hybrid DFT (HSE06) gives a substitutional Na atom (Na_C) in diamond (C) (charge 0, spin 3/2, about Td symmetry, nucleus: Na with 12 C at 1.90 to 2.57 Å, part of the defect, 1.9 Å from the atom with the most spin) (remark: the isotropic part lacks core polarization) an isotropic ²³Na hyperfine coupling a of -40.6 MHz and an axial ²³Na hyperfine coupling b (A∥ = a + 2b) of 0.00 MHz.
r²SCAN on r²SCAN+rVV10 geometries gives a freestanding (-111)-oriented monoclinic Hf₀.₅Zr₀.₅O₂ (P21/c) thin film with a thickness of 6 cation layers (Hf and Zr in alternate planes, with 2 H2O taken up on each face, doped with 2 N for O and 1 O vacancy per 44 Å² cell, dopants in the outermost cation layer at the face with the higher vacuum level before doping) (remark: not checked against measurements; sensitive to the arrangement of H) a change on doping in the vacuum-level step (face with the higher vacuum level before doping minus face with the lower vacuum level before doping) of -0.85 eV.
HSE06-D3(BJ)//r²SCAN+rVV10 gives the reaction Ti(tfac)3* + Htfac(g) → Ti(tfac)4* + H* (on O) (tfac = trifluoroacetylacetonate) at a top Ti atom (originally bonded to 5 O) on pristine (101) facet of anatase TiO₂ (1.55 nm² cell) (remark: not checked against measurements; a state may be metastable; crowded by its periodic images) a reaction energy of the ligand's uptake of -1.05 eV.
r²SCAN+rVV10 predicts that the band of the bend of OH bonded to two La (mixed with the bend of OH bonded to three La; one mode per cell) at the reacting site after the step O-H* + MoO2Cl2 → O-MoO2Cl* + HCl on hexagonal La₂O₃(0001) hydroxylated to 10.0 OH groups per nm² (1.2 nm² cell) (remark: not checked against measurements; one of several forms of this termination; the product may have lower forms; less sure, as it couples to atoms that were held) has an infrared intensity (per cell, field normal to the surface) of 0.8 km/mol.